Simulation summary

Task: estimate the PET-MAD-S 1.6 (machine-learned potential) result for CaGeTe2 in C2/m.
Answer: volume 30.0 Å³ per atom

Task: estimate the r2SCAN result for Ga3ZnY in I4mm.
Answer: volume 18.5 Å³ per atom

Task: estimate the PET-OMat-S (machine-learned potential) result for InAlP2 in I-42d.
Answer: volume 23.4 Å³ per atom

Q: What does PBEsol give for Bi2Te2O7 in C2/m (uniaxial strain ε = -1% along [100])?
A: The volume is 16.3 Å³ per atom.

Q: What does PBEsol give for La2Pt4ZnAg3 in C222?
A: The volume is 19.8 Å³ per atom.

Q: What does PBEsol give for Pd5Sn7 in I4mm (-4.5% uniaxial strain along [100])?
A: The volume is 20.4 Å³ per atom.

Task: estimate the PET-OMat-S (machine-learned potential) result for AlPt5Si in P4/mmm.
Answer: volume 15.4 Å³ per atom

Task: estimate the SCAN+rVV10 result for HfCaF6 in Fm-3m.
Answer: volume 18.9 Å³ per atom